DFT results

Compound & Space group & System & Functional & Remark & Result \\
\hline
α-AlF3(01-12) at its fivefold site & - & reaction Al* + 3 F* + SiI4(g) → Al vacancy + AlF2I(g) + SiFI3(g) at a top Al atom (originally bonded to 5 F), 1.92 nm² cell & r2SCAN+rVV10 & this method missed its lab check on which materials etch & overall reaction energy per atom removed 5.44 eV \\
gas-phase reaction AsH2(NMe2) → AsH2 + NMe2 & - & - & a collision-limit estimate on r2SCAN-D4//PBE0-D3(BJ) & not checked against measurements & log10 of an upper bound on the high-pressure rate constant in s⁻¹ (200 °C) -3.4; log10 of an upper bound on the high-pressure rate constant in s⁻¹ (300 °C) 0.4; log10 of an upper bound on the high-pressure rate constant in s⁻¹ (400 °C) 3.1 \\
breaking of the Si-O bond in a cluster model of SiO2, SiF3-OSi(OH)2F, on reaction with OH⁻ in the aqueous phase & - & 3 further explicit waters, etchant at 1 mol/L, associative path & r2SCAN-D4/SMD//B3LYP-D4 & this method missed its lab check & Gibbs energy barrier at 25 °C (largest rise from the reactants or any minimum reached first) 58.8 kJ/mol; log10 of the Eyring rate per bond in s⁻¹ (25 °C, 1 mol/L of etchant) 2.5 \\
tetragonal copper arsenide Cu2As & P4/nmm & averaged over orientations, single crystal with fully diffuse surfaces & RPBE + a Boltzmann size-effect model & not checked against measurements; its bulk resistivity comes from a calculation that missed its lab check & square-wire resistivity at 295 K (5 nm wide) 38.2 μΩ cm; square-wire resistivity at 295 K (10 nm wide) 27.5 μΩ cm; square-wire resistivity at 295 K (20 nm wide) 22.2 μΩ cm; square-wire resistivity at 295 K (50 nm wide) 19.2 μΩ cm \\
Ru (0001), bare & - & HfCl4 adsorbed on a full inhibitor layer of 1-hexyne (bound by BuCCH → C6H9* + ½ H2; 6.3 per nm²), less one molecule per cell,, 1.57 nm² cell & rev-vdW-DF2//r2SCAN+rVV10 & not checked against measurements & molecular adsorption energy (negative if bound) -0.32 eV \\
AlN & P63mc & ordered alloy with Y on 1 of 6 Al sites, wurtzite structure, neutral Al5YN6 cell of symmetry P31m, in shear on (10-10) along [-12-10], other stresses relaxed & r2SCAN & - & volume change (at 1.4% shear strain) 0.0 %; volume change (at 3.5% shear strain) 0.0 %; volume change (at 7% shear strain) -0.1 %; volume change (at 10.5% shear strain) -0.3 %; volume change (at 14% shear strain) -0.6 %; volume change (at 17.5% shear strain) -0.9 % \\
reaction RhHCl2* + H* → RhCl2* + H2* on the Al/Rh-terminated RhAl(110) surface & - & - & optB88-vdW//rev-vdW-DF2 & this method puts whole depositions too far uphill & reaction energy (each species adsorbed separately) 0.17 eV \\
wurtzite GaN & P63mc & Al on Ga's site next to interstitial H, charge +1, atom: Ga with 4 N at 1.88 to 2.43 Å and 1 H at 1.92 Å, 1.9 Å from the defect & r2SCAN & - & Bader charge of Ga (ground state) 1.55 e; change in the Bader charge of Ga (from the perfect crystal) -0.06 e \\
Q³ α-cristobalite SiO2(101) surface (4.9 SiOH nm⁻²) & - & band of the antisymmetric Si-O stretch of O bonded to two Si (one mode per cell) at the reacting site after the step O-H* + SiH2I2 → O-SiH2I* + HI, 1.6 nm² cell & PBEsol & not checked against measurements; the product may have lower forms & infrared intensity (per cell, field normal to the surface) 300 km/mol \\
InGaZnO4 in the amorphous phase & - & O atom (bonded to 1 In and 2 Ga; to 1 In and 3 Ga without the defect; 2.06 Å from the defect) at an O vacancy holding two H (charge 0; as two H on metals; the missing O was bonded to 2 Ga and 1 Zn; nearest metals Ga at 1.9 Å, Zn at 2.1 Å, Ga at 2.5 Å, Ga at 3.1 Å and Zn at 3.4 Å) & LAK on r2SCAN geometries & such values missed their lab check; a learned potential made the glass; the sign means little, as η is near 1 & quadrupole coupling C_Q of ¹⁷O -3.46 MHz \\
monoclinic HfO2 & - & Hf-site W, net spin 2 μB at charge 0 and 3 μB at charge -1 & DD-r2SCAN & the host also self-traps holes; such values missed their lab check & vertical emission energy if radiative (hole capture at charge -1) 3.86 eV \\
the Σ3 (11-1)/(-1-15)[1-10] asymmetric tilt grain boundary in rock-salt TiC & - & - & LAK + Landauer transport & the same calculation in r2SCAN missed its lab check on pure metals' clean boundaries & specific resistance 33.2 fΩ m²; mean electron reflection probability (incident from the (11-1) grain) 91.8 %; mean electron reflection probability (incident from the (-1-15) grain) 91.3 %; Landauer conductance per area 0.02757 ×10¹⁵ S/m² \\
junction formed by CsCl-type RuSi(110) on bcc W(110) & - & listed from the bottom up, matched at 11:6 surface cells, strained by up to 2.1%, each crystal's close-packed rows turned from the last one's by 9° & PBEsol & the same calculation in r2SCAN missed its lab check; an idealized interface & work of adhesion (between the lower W and the upper RuSi) 4.33 J/m² \\
diamond-structure Ge (Fd-3m) in which Sb replaces 0.463% of the atoms (N_Sb = 2.0×10²⁰ cm⁻³) & - & periodic array of neutral dopants, at the undoped r2SCAN lattice, no spin-orbit coupling, conduction band edge taken at L & TASK on r2SCAN geometries & the same calculation in HSE06 missed its lab check; the sampled k-points may miss some valleys & Fermi level above the valence band edge 0.978 eV; rise of the absorption edge 0.292 eV; optical effective mass of the electrons 0.140 m_e; unscreened plasma energy 1.41 eV \\
monoclinic ZrO2 & P21/c & Cu on Zr's site, charge -3, atom: O with 3 Zr at 2.05 to 2.17 Å, 3.1 Å from the defect & r2SCAN ΔSCF & such values missed their lab check & core-level O 1s binding-energy shift (relative to the same site in the perfect crystal) -1.21 eV; core-level O 1s binding-energy shift (relative to the mean over O's sites in the perfect crystal) -0.98 eV; initial-state part of the O 1s shift (relative to the same site in the perfect crystal) -1.14 eV; final-state (screening) part of the O 1s shift (relative to the same site in the perfect crystal) -0.07 eV \\
HfBe5 & P6/mmm & r2SCAN structure & HSE06 + Boltzmann transport with a constant mean free path & the same calculation in r2SCAN missed its lab check & apparent carrier density from the size of the mean Hall coefficient at 295 K 1.22 ×10²² cm⁻³; Hall mobility at 295 K per nm of mean free path 2.80 cm²/(V s) \\